Simulation summary

Q: What does rev-vdW-DF2 give for N on S's site in free-standing monolayer WS2 (2H) under 4% biaxial tension (remark: such values missed their lab check)?
A: The (0/+1) donor level above the valence band is -0.15 eV, the (0/+1) donor level below the conduction band is 1.16 eV, the charge-state transition energy E(+1/0) on the absolute vacuum scale is -5.89 eV, the (-1/0) acceptor level above the valence band is 0.67 eV, the (-1/0) acceptor level below the conduction band is 0.33 eV and the charge-state transition energy E(0/-1) on the absolute vacuum scale is -5.06 eV.

Q: What does HSE06 hybrid DFT give for O_{C}–N_{C} in 4H-SiC (minimum-energy configuration at every charge state) (remark: its two charges lie on unlike sites or axes; not checked against measurements)?
A: The (-1/+1) transition level above the valence band is 2.85 eV, the pressure coefficient of ε(+1/-1) − EV is 13 meV/GPa and the d(EC − ET)/dp, +1/-1 level is -10 meV/GPa.

Q: What does r²SCAN+rVV10 with HSE06 band edges give for a Sn_{S} center in 2H-MoS2 (P63/mmc)?
A: The (0/+1) donor level above the valence band is 0.15 eV, the (0/+1) donor level below the conduction band is 1.33 eV, the (-1/0) acceptor level above the valence band is 0.69 eV, the (-1/0) acceptor level below the conduction band is 0.79 eV, the (-2/-1) double acceptor level above the valence band is 1.05 eV and the (-2/-1) double acceptor level below the conduction band is 0.42 eV.

Q: What does DD-RSH-CAM give for a Hf_{B} center in h-BN (remark: spin-orbit coupling matters here, and is left out; less sure for a partly filled d or f shell; this method missed its lab check)?
A: The (0/+1) donor level above the valence band is 4.60 eV, the (0/+1) donor level below the conduction band is 2.13 eV, the (-1/0) acceptor level above the valence band is 5.48 eV, the (-1/0) acceptor level below the conduction band is 1.25 eV, the (-2/-1) double acceptor level above the valence band is 6.41 eV and the (-2/-1) double acceptor level below the conduction band is 0.32 eV.

Task: estimate the HSE06 hybrid DFT result for a Mo_{i} center in ordered Ga0.125Al0.875N (Cm) (atomically ordered alloy) (remark: a lower state may be missing; the guest may have taken a host atom's site; less sure for a partly filled d or f shell; an unsure finite-size correction; the host's gap may be too narrow; this method missed its lab check).
Answer: (+3/+5) transition level above the valence band 0.58 eV and (+3/+5) transition level below the conduction band 4.65 eV

Task: estimate the DD-RSH-CAM result for vanadium incorporated on the Ga sublattice in cubic GaAs (remark: spin-orbit coupling matters here, and is left out; less sure for a partly filled d or f shell; this method missed its lab check).
Answer: (-1/0) acceptor level above the valence band 1.17 eV and (-1/0) acceptor level below the conduction band 0.40 eV

Q: What does DD-r²SCAN give for a N_{Al} center in wurtzite AlN (P63mc) (total magnetic moment 1 μB for q = +1 and 0 μB for q = 0)?
A: The (0/+1) donor level above the valence band is 2.75 eV and the (0/+1) donor level below the conduction band is 3.90 eV.

Q: What does HSEsol give for a Hf_{i} center in m-HfO2 (minimum-energy configuration at every charge state) (remark: a doubtful state; not checked against measurements)?
A: The (+3/+4) transition level above the valence band is 3.21 eV, the pressure coefficient of ε(+4/+3) − EV is -6 meV/GPa and the d(EC − ET)/dp, +4/+3 level is 17 meV/GPa.

Q: What does rev-vdW-DF2 give for isolated N adatom on an unsupported 1T-SnS2 monolayer (remark: the same atoms are lower as another defect; such values missed their lab check)?
A: The (-1/0) acceptor level above the valence band is 1.29 eV, the (-1/0) acceptor level below the conduction band is 0.20 eV and the charge-state transition energy E(0/-1) on the absolute vacuum scale is -5.66 eV.

Q: What does HSE06 hybrid DFT give for Be on Ge's site in zinc-blende GeSi (F-43m) (remark: may be too deep)?
A: The (-2/-1) double acceptor level above the valence band is 0.41 eV and the (-2/-1) double acceptor level below the conduction band is 0.68 eV.

Q: What does r2SCAN meta-GGA give for interstitial Mo in Si-rich a-SiN:H (13 at.% H) (average of the lowest-energy sites of the cells) (remark: not checked against measurements; the glass is a bond-switching model; charge or spin leaves the guest in some cells; an electronic state is unsure; inside a band)?
A: The (+3/+4) transition level above the valence band is -1.47 eV and the (+2/+3) triple donor level above the valence band is -0.56 eV.

Q: What does HSE06 hybrid DFT give for O interstitial in amorphous In-Ga-Zn-O (In:Ga:Zn = 1:1:4) (at a site where it rests at charge 0 as a peroxide ion, with O bonded to Zn at 2.03 Å, Zn at 2.10 Å, Zn at 2.11 Å, and O bonded to Zn at 1.96 Å, In at 2.26 Å) (remark: a learned potential made the glass; not checked against measurements, and a related check on crystals missed; one site in one model)?
A: The (-2/0) transition level above the valence band is 1.66 eV.

Task: estimate the r²SCAN+rVV10 result for an adsorbed platinum atom on freestanding single-layer arsenene (β phase) (remark: depends on the cell's size; such values missed their lab check).
Answer: (-2/-1) double acceptor level above the valence band 2.43 eV, (-2/-1) double acceptor level below the conduction band -0.51 eV and charge-state transition energy E(-1/-2) on the absolute vacuum scale -3.24 eV

Task: estimate the DD-RSH-CAM result for a S_{O} center in tetragonal perovskite BaTiO3 (Wyckoff 1b site, 2-fold coordinated by Ti, mean neighbour distance 2.05 Å) (remark: the perfect host is probably unstable at 0 K).
Answer: (0/+2) transition level above the valence band 1.88 eV and (0/+2) transition level below the conduction band 2.47 eV

Task: estimate the G0W0@r²SCAN + r²SCAN relaxation energies result for a Br_{Ge} center in ordered Ge0.25Si0.75 (P-4m2) (atomically ordered alloy) (remark: not converged with the cell's size; not checked against measurements).
Answer: (0/+1) donor level above the valence band 0.78 eV

Q: What does G0W0@r²SCAN + r²SCAN relaxation energies give for an Al_{i} center in bixbyite Sc2O3 (remark: a lower state may be missing; the host's gap may be too narrow; the carriers probably lie mostly on the host's atoms; not converged with the cell's size; not checked against measurements)?
A: The (0/+1) donor level above the valence band is 5.13 eV.

Q: What does dielectric-dependent range-separated hybrid r²SCAN give for an adatom of Ga on free-standing monolayer GaTe (remark: such values missed their lab check)?
A: The (0/+1) donor level above the valence band is 1.97 eV, the (0/+1) donor level below the conduction band is 0.86 eV and the charge-state transition energy E(+1/0) on the absolute vacuum scale is -4.12 eV.

Task: estimate the DD-RSH-CAM result for a Be_{Al} center in ordered Sc0.125Al0.875N (Cm) (ordered compound, not a random alloy, Wyckoff site 2a, 4 × N at d_avg = 1.91 Å) (remark: the carriers may be the host's own; a charge may not be stable; this method missed its lab check).
Answer: (0/+1) donor level above the valence band 0.73 eV and (0/+1) donor level below the conduction band 5.28 eV

Task: estimate the r²SCAN+rVV10 with HSE06 band edges result for an As_{Mo} center in 2H-MoTe2 (P63/mmc) (remark: this method missed its lab check).
Answer: (0/+1) donor level above the valence band 0.29 eV, (0/+1) donor level below the conduction band 0.90 eV, (-1/0) acceptor level above the valence band 0.67 eV and (-1/0) acceptor level below the conduction band 0.52 eV

Q: What does HSE06 hybrid DFT give for the in-layer Si interstitial defect in free-standing ML 2H-MoSe2 (remark: the same atoms are lower as another defect; such values missed their lab check)?
A: The (0/+1) donor level above the valence band is -0.12 eV, the (0/+1) donor level below the conduction band is 2.09 eV and the charge-state transition energy E(+1/0) on the absolute vacuum scale is -5.84 eV.

Q: What does HSE06 on r²SCAN geometries give for Ru_i in amorphous Si2N2O (average of the lowest-energy sites of the cells) (remark: not checked against measurements; a learned potential made the glass; the guest binds to a flaw of the glass in some cells)?
A: The (+1/+2) double donor level above the valence band is 0.98 eV, the (0/+1) donor level above the valence band is 1.52 eV and the (-1/0) acceptor level above the valence band is 2.48 eV.

Task: estimate the r²SCAN with HSE06 band edges result for a B_{O} center in cubic Y2O3 (Ia-3) (remark: an unsure finite-size correction; a charge may not be stable; the host's gap may be too narrow).
Answer: (+4/+5) transition level above the valence band 2.46 eV and (+4/+5) transition level below the conduction band 3.19 eV

Task: estimate the HSE06 hybrid DFT result for interstitial Pt in β-Si3N4 (P63/m) (in its lowest form at each charge) (remark: not checked against measurements).
Answer: (-2/0) transition level above the valence band 4.14 eV, pressure coefficient of ε(0/-2) − EV 2 meV/GPa and d(EC − ET)/dp, 0/-2 level 12 meV/GPa

Q: What does DD-RSH-CAM give for a Mo_{i} center in β-Ga2O3 (remark: a lower state may be missing; less sure for a partly filled d or f shell; the host's gap may be too wide; this method missed its lab check)?
A: The (+4/+5) transition level above the valence band is 2.09 eV, the (+4/+5) transition level below the conduction band is 3.65 eV, the (+3/+4) transition level above the valence band is 3.71 eV, the (+3/+4) transition level below the conduction band is 2.04 eV, the (+2/+3) triple donor level above the valence band is 4.50 eV and the (+2/+3) triple donor level below the conduction band is 1.24 eV.